MgPoO3 (Pnma) was studied in G0W0 from r²SCAN (with r²SCAN's spin-orbit coupling added), where its smallest direct bandgap in single-shot GW (G₀W₀) with spin–orbit effects equals 4.01 eV and its computed minimum direct gap minus fundamental gap from G0W0 with spin-orbit coupling equals 0.07 eV. Li11Ta3O12F2 (C2/m) was studied in G0W0 from r²SCAN (with r²SCAN's spin-orbit coupling added), where its smallest direct bandgap in single-shot GW (G₀W₀) with spin–orbit effects equals 5.30 eV and its computed minimum direct gap minus fundamental gap from G0W0 with spin-orbit coupling equals 0.06 eV.